Calculated properties

With MACE-MPA-0 (machine-learned potential), we obtain for Lu2Ga (I4/mmm, no. 139) a cell volume per atom of 24.4 Å^3/atom.
Calculations on InGaBi2S2 (Cm) with DFT-r2SCAN yield a calculated VBM–CBM gap of 0.64 eV.
Calculations on Hf2RuAu (Fm-3m, no. 225) with DFT-HSE06 yield a cell volume per atom of 18.3 Å^3/atom.
With DFT-PBEsol, we obtain for B4N3P (Cm) (-1.5% biaxial strain in the (001) plane, other dimensions held) an E_strain of 8.063 meV/atom and an avg. in-plane stress (+ = tension) of -12.09 GPa.
Calculations on ZrTaNb2Ge2 (P4mm, no. 99) with PET-OMat-S (machine-learned potential) yield a bulk modulus B of 162 GPa.
With DFT-r2SCAN, we obtain for ordered Mg0.2Cd0.8Te (I-4m2, no. 119) ((001)-plane biaxial strain: -3%, cell clamped out of plane) a lowest zone-center optical phonon frequency (negative if imaginary) of 26.66 1/cm.
With PET-MAD-S 1.6 (machine-learned potential), we obtain for Mg2Sn2P3As (C2) an E_f of -0.41 eV atom⁻¹.
With DFT-r2SCAN, we obtain for Cs4KCuO2S (P4/mmm, no. 123) an E_f of -1.16 eV atom⁻¹.